[r2SCAN+rVV10] W2Mo2SeTe7 (space group Pm), neutral Te vacancy (site 5 of 7), 24-atom cell: density of electronic states g(E) within roughly 0.4 eV on either side of the Fermi level = 0.336 states/eV per atom
[PBE+D3] BaIn4 (space group I4/mmm): density of electronic states g(E) within roughly 0.4 eV on either side of the Fermi level = 0.303 states/eV per atom
[r2SCAN] AgAl5 (space group C2/m), substitutional zinc on the silver site, 1 of 6 replaced: density of electronic states g(E) within roughly 0.4 eV on either side of the Fermi level = 0.348 states/eV per atom
[PBE] Nb5C2N3 (space group Cm), Ta substituting for Nb (site 3 of 5), 1 in 15: density of electronic states g(E) within roughly 0.4 eV on either side of the Fermi level = 0.451 states/eV per atom
[optB86b-vdW] TiAlO3 (space group R3c): density of electronic states g(E) within roughly 0.4 eV on either side of the Fermi level = 0.507 states/eV per atom, spin polarization P close to the Fermi level = 92.32 %, maximum site-projected spin moment = 0.909 Bohr magnetons
[r2SCAN] WSnTe2Se2 (space group P-1): density of electronic states g(E) within roughly 0.4 eV on either side of the Fermi level = 0.451 states/eV per atom
[PBEsol] AgCuAl2 (space group P-6m2), substitutional indium on the silver site, 25% In-doped: density of electronic states g(E) within roughly 0.4 eV on either side of the Fermi level = 0.358 states/eV per atom
[LDA] MnZnS2 (space group P4/mmm): density of electronic states g(E) within roughly 0.4 eV on either side of the Fermi level = 0.438 states/eV per atom, spin polarization P close to the Fermi level = -31.36 %, highest phonon frequency at q = 0 for the cell used in the calculation = 317.6 cm^-1, maximum site-projected spin moment = 3.510 Bohr magnetons, mixing enthalpy with respect to Fm-3m MnS and Fm-3m ZnS = 19.17 meV per atom